amorphous InGaZnO4 with a low mass density of 4.75 g cm⁻³, O atom (bonded to 2 In and 2 Zn; 3.85 Å from the defect) at interstitial H (charge -1; as H on metal; nearest metals Ga at 1.6 Å, In at 2.9 Å, Zn at 2.9 Å, In at 3.1 Å and Zn at 3.1 Å)
functional: r2SCAN
remark: not checked against measurements; a learned potential made the glass; the structure isn't a minimum in HSE06; usually not the lowest form at this charge; includes a lasting rearrangement of the glass; without the cell's charged background, about 0.2 eV higher per unit of positive charge; with the core hole its sign may differ
initial-state O 1s binding-energy shift (relative to its element's mean in the defect-free film): -0.55 eV
initial-state O 1s binding-energy shift (relative to the same atom without the defect): -0.03 eV